Calculated properties

r2SCAN+SOC predicts that Sr3PBi (Pm-3m) has a modulus of rigidity (Hill average) of 23.31 GPa, a Hill Young's modulus E_H of 56.36 GPa, a single-crystal elastic constant C11 of 84.93 GPa, a single-crystal elastic constant C12 of 5.94 GPa, a single-crystal elastic constant C44 of 16.14 GPa and an isotropic Poisson ratio (VRH) of 0.209.
MACE-MPA-0 (machine-learned potential) gives LaAs (F-43m) a modulus of rigidity (Hill average) of 2.23 GPa, a Hill Young's modulus E_H of 6.58 GPa and an energy relative to the rock-salt phase of 503.1 meV/atom.
MACE-MPA-0 (machine-learned potential) gives ordered IrGe0.25Si0.75 (No. 146) a modulus of rigidity (Hill average) of 94.41 GPa, a Hill Young's modulus E_H of 253.9 GPa, a single-crystal elastic constant C11 of 410.0 GPa, a single-crystal elastic constant C12 of 206.1 GPa, a single-crystal elastic constant C13 of 203.2 GPa and a single-crystal elastic constant C33 of 403.7 GPa.
SevenNet-0 (machine-learned potential) predicts that Fe4PtNi5 (No. 10) has a modulus of rigidity (Hill average) of 49.81 GPa, a Hill Young's modulus E_H of 137.1 GPa, an isotropic Poisson ratio (VRH) of 0.376, a polycrystalline P-wave velocity of 4.988 km s⁻¹, an isotropic aggregate V_S of 2.222 km s⁻¹ and a θ_D from elastic constants of 328.6 K.
SevenNet-0 (machine-learned potential) gives La2PdTi3O10 (No. 119) a modulus of rigidity (Hill average) of 49.96 GPa, a Hill Young's modulus E_H of 130.0 GPa, a single-crystal elastic constant C11 of 278.2 GPa, a single-crystal elastic constant C12 of 71.77 GPa, a single-crystal elastic constant C13 of 79.26 GPa and a single-crystal elastic constant C33 of 97.19 GPa.
PET-MAD-S 1.6+D3(BJ) (machine-learned potential) predicts that SnSi2CGe2 (P3m1) has a modulus of rigidity (Hill average) of 55.09 GPa, a Hill Young's modulus E_H of 137.0 GPa, a single-crystal elastic constant C11 of 170.4 GPa, a single-crystal elastic constant C12 of 53.48 GPa, a single-crystal elastic constant C13 of 39.75 GPa and a single-crystal elastic constant C33 of 195.7 GPa.
SevenNet-l3i5 (machine-learned potential) predicts that Ta4V2C3N3 (P-62m) has a modulus of rigidity (Hill average) of 124.1 GPa, a Hill Young's modulus E_H of 322.7 GPa, a single-crystal elastic constant C11 of 383.1 GPa, a single-crystal elastic constant C12 of 160.9 GPa, a single-crystal elastic constant C13 of 175.3 GPa and a single-crystal elastic constant C33 of 726.1 GPa.
PET-OMat-S (machine-learned potential) gives cubic ruthenium ditelluride a modulus of rigidity (Hill average) of 75.41 GPa, a Hill Young's modulus E_H of 184.9 GPa, a single-crystal elastic constant C11 of 237.3 GPa, a single-crystal elastic constant C12 of 50.17 GPa, a single-crystal elastic constant C44 of 65.26 GPa and an isotropic Poisson ratio (VRH) of 0.226.
PET-MAD-S 1.6 (machine-learned potential) gives ZrNb3Si4 (Pm) a modulus of rigidity (Hill average) of 107.5 GPa and a Hill Young's modulus E_H of 267.9 GPa.
DFT (PBEsol) gives ScLuF6 (P2/m) a modulus of rigidity (Hill average) of 43.17 GPa, a Hill Young's modulus E_H of 113.0 GPa, an isotropic Poisson ratio (VRH) of 0.309, a polycrystalline P-wave velocity of 5.375 km s⁻¹ and an isotropic aggregate V_S of 2.826 km s⁻¹.
DFT (LDA) gives rocksalt lead telluride (No. 225) a modulus of rigidity (Hill average) of 29.81 GPa, a Hill Young's modulus E_H of 74.36 GPa, a single-crystal elastic constant C11 of 138.5 GPa, a single-crystal elastic constant C12 of 4.22 GPa, a single-crystal elastic constant C44 of 16.08 GPa and a polycrystalline P-wave velocity of 3.209 km s⁻¹. Measurements on PbTe (Fm-3m) find a shear modulus of 22 GPa (cubic, 293 K, polycrystal average from single-crystal data), a Young's modulus of 58 GPa, a C11 of 105.3 GPa (altaite, 298 K), a C12 of 7.7 GPa (single crystal, 298 K, adiabatic), a C44 of 13 GPa (302 K, ultrasonic pulse-echo) and a longitudinal speed of sound of 2910 m/s (300 K, ultrasonic pulse-echo).
GFN1-xTB (tight binding) predicts that GaAl2P3 (No. 119) has a modulus of rigidity (Hill average) of 37.66 GPa, a Hill Young's modulus E_H of 95.37 GPa, a single-crystal elastic constant C11 of 125.8 GPa, a single-crystal elastic constant C12 of 28.12 GPa, a single-crystal elastic constant C13 of 50.89 GPa and a single-crystal elastic constant C33 of 101.0 GPa.